{"formula": "Sr3Ag2", "sg": "R-3", "case": "r2SCAN structure", "xc": "LAK + Boltzmann transport with a constant mean free path", "remark": "the same calculation in r2SCAN missed its lab check", "apparent carrier density from the size of the mean Hall coefficient at 295 K [×10²² cm⁻³]": 3.34, "Hall mobility at 295 K per nm of mean free path [cm²/(V s)]": 0.614}
{"formula": "Sn(NO3)4 in solid form", "case": "molecular crystal, space group P21/c, 4 formula units per primitive cell", "xc": "rev-vdW-DF2", "density [g/cm³]": 2.655, "lattice constant along the unique axis [Å]": 13.799, "lowest optical phonon wavenumber at Γ [cm-1]": 20}